Computed values

zinc-blende aluminium arsenide in No. 216, chromium substitutional on aluminum, M<sub>tot</sub> = 3 μ_B at q = 0, M<sub>tot</sub> = 4 μ_B at q = -1
functional: DD-r2SCAN
remark: from an extrapolated curve; such barriers missed their lab check, and real ones can be far lower
classical barrier for hole capture at charge state -1 (configuration-coordinate diagram): 1.30 eV

diamond cubic elemental silicon in No. 227, complex of the oxygen interstitial and platinum at a substitutional site, M<sub>tot</sub> = 0 μ_B at q = 0, M<sub>tot</sub> = 1 μ_B at q = -1
functional: r2SCAN
remark: such barriers missed their lab check, and real ones can be far lower
E<sub>b</sub>,n (classical, CC diagram, q = 0 before capture): 0.00 eV
Marcus electron-capture barrier, q = 0: 0.00 eV
hole capture barrier from Marcus theory (initial charge state -1): 0.98 eV

alpha-quartz SiO2 in P3221, C on Si's site next to interstitial H, net spin 1 μB at charge 0 and 0 μB at charge -1, in a metastable form at charge -1
functional: r2SCAN
remark: it has rearranged away from the named sites; one charge is never the lowest (negative U); such barriers missed their lab check, and real ones can be far lower
E<sub>b</sub>,n (classical, CC diagram, q = 0 before capture): 0.07 eV
Marcus electron-capture barrier, q = 0: 0.05 eV
classical barrier for hole capture at charge state -1 (configuration-coordinate diagram): 2.19 eV
hole capture barrier from Marcus theory (initial charge state -1): 1.35 eV

beta-gallia, zinc substitutional on gallium, Ga sublattice position coordinated by 4 O atoms, mean separation 1.84 Å, total spin magnetization 2 μB (charge state +1), 1 μB (charge state 0), metastable state of the 0 defect
functional: HSE06
remark: the carrier changes its orbital on the way; the host also self-traps holes; from an extrapolated curve; such barriers missed their lab check, and real ones can be far lower
classical barrier for hole capture at charge state 0 (configuration-coordinate diagram): 0.03 eV
hole capture barrier from Marcus theory (initial charge state 0): 0.05 eV

rutile (titania), gold substitutional on titanium, M<sub>tot</sub> = 0 μ_B at q = +1, M<sub>tot</sub> = 1 μ_B at q = 0
functional: HSE06
remark: one charge is never the lowest (negative U); depends on the cell's size; the host also self-traps holes; a lower state was found; such barriers missed their lab check, and real ones can be far lower
classical barrier for hole capture at charge state 0 (configuration-coordinate diagram): 0.13 eV
hole capture barrier from Marcus theory (initial charge state 0): 0.11 eV

bixbyite indium sesquioxide, complex of the indium vacancy and a gallium substitutional on indium, 6-fold O-coordinated In site (mean distance 2.19 Å) and 6-fold O-coordinated In site (mean distance 2.19 Å), total magnetic moment 1 μB for q = -2 and 0 μB for q = -3, metastable configuration for q = -3
functional: DD-r2SCAN
remark: one charge is never the lowest (negative U); the host also self-traps holes; from an extrapolated curve; such barriers missed their lab check, and real ones can be far lower
classical barrier for hole capture at charge state -3 (configuration-coordinate diagram): 0.54 eV

diamond-cubic germanium, complex of sulfur at a substitutional site and aluminum at a substitutional site, M<sub>tot</sub> = 1 μ_B at q = 0, M<sub>tot</sub> = 0 μ_B at q = -1
functional: r2SCAN
remark: it has rearranged away from the named sites; one charge would lose its carrier to a band; depends on the cell's size; one vibration describes it poorly; from an extrapolated curve; such barriers missed their lab check, and real ones can be far lower
classical barrier for hole capture at charge state -1 (configuration-coordinate diagram): 0.00 eV

4H-carborundum in No. 186, complex of the hydrogen interstitial and a vanadium substitutional on silicon, at the k site of Si, total magnetic moment 1 μ_B for q = +1 and 2 μ_B for q = 0
functional: DD-r2SCAN
remark: from an extrapolated curve; such barriers missed their lab check, and real ones can be far lower
classical barrier for hole capture at charge state 0 (configuration-coordinate diagram): 0.71 eV

α-Al2O3 in R-3c, La on Al's site next to a vacancy of O, net spin 1 μB at charge +3 and 0 μB at charge +2
functional: HISS
remark: such barriers missed their lab check, and real ones can be far lower
classical barrier for hole capture at charge state +2 (configuration-coordinate diagram): 0.12 eV
hole capture barrier from Marcus theory (initial charge state +2): 0.12 eV

α-gallium(III) nitride, complex of the hydrogen interstitial and a manganese substitutional on gallium, M<sub>tot</sub> = 4 μ_B at q = +1, M<sub>tot</sub> = 5 μ_B at q = 0
functional: HSE06
remark: such barriers missed their lab check, and real ones can be far lower
E<sub>b</sub>,n (classical, CC diagram, q = +1 before capture): 0.64 eV
Marcus electron-capture barrier, q = +1: 0.67 eV
hole capture barrier from Marcus theory (initial charge state 0): 0.05 eV

cubic yttrium(III) oxide in No. 206, nitrogen substitutional on oxygen, M<sub>tot</sub> = 1 μ_B at q = +4, M<sub>tot</sub> = 2 μ_B at q = +3, metastable state at q = +3
functional: HSE06
remark: it has rearranged away from the named sites; one charge is never the lowest (negative U); a lower electronic state was found; from an extrapolated curve; such barriers missed their lab check, and real ones can be far lower
E<sub>b</sub>,n (classical, CC diagram, q = +4 before capture): 0.76 eV

zinc-blende indium(III) phosphide in No. 216, tungsten substitutional on indium, M<sub>tot</sub> = 2 μ_B at q = +1, M<sub>tot</sub> = 1 μ_B at q = 0
functional: r2SCAN
remark: such barriers missed their lab check, and real ones can be far lower
E<sub>b</sub>,n (classical, CC diagram, q = +1 before capture): 0.00 eV
Marcus electron-capture barrier, q = +1: 0.00 eV
hole capture barrier from Marcus theory (initial charge state 0): 2.35 eV